Computed values

C-doped 2H-WS2 (P63/mmc) with 2.08% of S sites substituted (7.7×10²⁰ cm⁻³), bulk layered crystal, periodic array of neutral dopants, at the undoped r2SCAN+rVV10 lattice, no spin-orbit coupling by r²SCAN on r²SCAN+rVV10 geometries (remark: not checked against measurements) => shift on doping of the lowest level into which the conduction band edge splits 0.030 eV, spectral weight of the lowest level into which the conduction band edge splits 60 %, shift on doping of the second-lowest level into which the conduction band edge splits 0.093 eV, spectral weight of the second-lowest level into which the conduction band edge splits 20 %, shift on doping of the third-lowest level into which the conduction band edge splits 0.304 eV, spectral weight of the third-lowest level into which the conduction band edge splits 9 %
InAlP2, P-4m2 phase, with 3.12% of P replaced by Te (6.8 × 10^20 cm^-3), ordered alloy, periodic array of neutral dopants, at the undoped r2SCAN lattice, no spin-orbit coupling by TASK on r²SCAN geometries (remark: not checked against measurements) => shift on doping of the lowest level into which the conduction band edge splits -0.235 eV, spectral weight of the lowest level into which the conduction band edge splits 44 %, shift on doping of the second-lowest level into which the conduction band edge splits 0.026 eV, spectral weight of the second-lowest level into which the conduction band edge splits 50 %
Ta-substituted β-Ga2O3 (C2/m, Ta on Ga sites, Ta/(Ta+Ga) = 4.17 at.%, 1.6×10²¹ cm⁻³), periodic array of neutral dopants, site beside 6 O, at the undoped r2SCAN lattice, site symmetry m, no spin-orbit coupling by DFT-r2SCAN (remark: not checked against measurements) => shift on doping of the lowest level into which the conduction band edge splits (majority spin) -0.016 eV, spectral weight of the lowest level into which the conduction band edge splits (majority spin) 90 %, shift on doping of the second-lowest level into which the conduction band edge splits (majority spin) 0.425 eV, spectral weight of the second-lowest level into which the conduction band edge splits (majority spin) 8 %